Calculated properties

formula & symmetry & case & theory & remark & result & experiment \\
\hline
La2MgSnO6 & P21/c & - & HSE06 & - & calculated band gap 4.76 eV & - \\
rock-salt LaP & Fm-3m & - & HSE06 & - & calculated direct gap Eg^dir 0.50 eV; calculated density 5.09 g/cm^3 & density 5.157 g/cm³ (X-ray) \\
BaTiN₂ & Pbca, No. 61 & - & r2SCAN+rVV10 & - & V/N 17.7 Å³ per atom & - \\
Tl₂CuVSe₄ & P2/c, No. 13 & (100) slab & r2SCAN+rVV10 & - & ionisation energy 4.67 eV & - \\
Al₈B₄C₃ & R3̄c, No. 167 & - & r2SCAN & - & total magnetic moment per atom 0.00 Bohr magnetons per atom & - \\
nickel monoboride & P4₂/nmc, No. 137 & (113) slab, spin-unpolarized & r2SCAN & - & vacuum work function 5.17 eV & - \\
BiAsS₃ & P2₁/c, No. 14 & - & r2SCAN+D4 & - & V/N 24.6 Å³ per atom & - \\
Cs₂Sb₂TeSe₃ & P1̄, No. 2 & Sn replacing Sb (Sn_Sb) & derived from HSE06, and from the study of a defect (r2SCAN+rVV10, against HSE06's band edges, with one trapped carrier's self-interaction removed) & - & energy distance of the dopant acceptor level from the valence or conduction band edge, whichever is closer 0.91 eV & - \\
Nb3Ru & Fm-3m & (211) surface & r2SCAN+rVV10 & - & surface formation energy 3.07 J/m2 & - \\
Mg₃Hg₄Te₃ & P4̄3n, No. 218 & - & r2SCAN+rVV10 & - & total magnetic moment per atom 0.00 Bohr magnetons per atom & - \\
Zr₃TiN₄ & R3̄m, No. 166 & - & r2SCAN & - & total magnetic moment per atom 0.00 Bohr magnetons per atom & - \\
Ba₄Ti₁₁O₂₆ & P1, No. 1 & - & r2SCAN+rVV10 & - & shear modulus μ 64 GPa; elastic modulus 166 GPa & - \\
Ba₂SrTi₃O₉ & P1̄, No. 2 & - & HSE06 & - & total magnetic moment per atom 0.00 Bohr magnetons per atom & - \\
Cs₃VTe₄ & Pnma, No. 62 & - & r2SCAN+rVV10 & - & bulk elastic modulus 14 GPa & - \\
RhIrGe₂ & Pmn2₁, No. 31 & - & revTPSS & - & total magnetic moment per atom 0.00 Bohr magnetons per atom & - \\
YTi₃₁C₃₁H & P4mm, No. 99 & - & r2SCAN & - & calculated density 4.90 g/cm^3; E_coh 7.00 eV per atom; DOS(EF) 0.128 per eV per atom & - \\
FeCuGa₂ & Fm3̄m, No. 225 & - & r2SCAN & - & total magnetic moment per atom 0.00 Bohr magnetons per atom & - \\
TiGe₂F₈ & C2/m, No. 12 & - & r2SCAN+U+rVV10 & - & V/N 14.2 Å³ per atom & - \\
Ba₃NiO₅ & I4/mcm, No. 140 & - & r2SCAN & - & bulk elastic modulus 78 GPa & - \\
Cs₁₃Pd₅C₁₂ & R3̄, No. 148 & - & r2SCAN & the magnetic order is undecided & total magnetic moment per atom 0.03 Bohr magnetons per atom & - \\
Hf6C2N5 & P-3m1 & (0001) surface & r2SCAN & - & r2SCAN E_ads(H₂O, molecular) -0.32 eV & - \\
Mo₂SiTeSe₃S₂ & P2₁/c, No. 14 & - & r2SCAN & - & total magnetic moment per atom 0.00 Bohr magnetons per atom & - \\
NbCo4P2 & P42/mnm & - & r2SCAN & - & shear modulus μ 113 GPa; elastic modulus 290 GPa & - \\
La₂NiCu₂ & C2/m, No. 12 & - & r2SCAN & - & shear modulus μ 17 GPa; elastic modulus 47 GPa & - \\
Nb₅Ga₂C₄ & P6₃/mmc, No. 194 & - & PBEsol & - & calculated band gap 0.00 eV & - \\
Cd₅Te₄Se & P3m1, No. 156 & Sb replacing Te (Sb_Te) & the study of a defect (r2SCAN+rVV10, along one configuration coordinate) & - & total Huang-Rhys (HR) factor of the defect centre 9.6; acceptor emission bandwidth at RT 0.23 eV & - \\
Nb₁₀S₁₆F₃ & P3m1, No. 156 & - & r2SCAN+rVV10 & - & calculated density 4.69 g/cm^3; energy relative to the most stable decomposition products 33 meV atom⁻¹; E_coh 5.67 eV per atom; DOS(EF) 0.18 per eV per atom & - \\
InPaO₄ & I4₁/a, No. 88 & - & r2SCAN & - & formation enthalpy -3.00 eV per atom & - \\
RbPtTe & P2₁3, No. 198 & - & r2SCAN & - & calculated density 7.24 g/cm^3; energy relative to the most stable decomposition products 143 meV atom⁻¹; E_coh 3.56 eV per atom; DOS(EF) 0.21 per eV per atom & - \\
W18MoNS34 & P3m1 & - & r2SCAN+rVV10 & - & bulk elastic modulus 63 GPa & - \\
bismuth dioxide & C2/c, No. 15 & ion: O, by: vacancy, directions: 1 & r2SCAN+rVV10 (on a learned potential's structures, which DFT didn't relax again where its forces were small, with any size correction from that potential's own relaxations) & here with no correction for the supercell's size & O vacancy migration barrier along the lowest-energy path 0.46 eV & - \\
Hf₂TiCo₂Hg₂ & I4/mmm, No. 139 & - & r2SCAN & - & bulk elastic modulus 114 GPa & - \\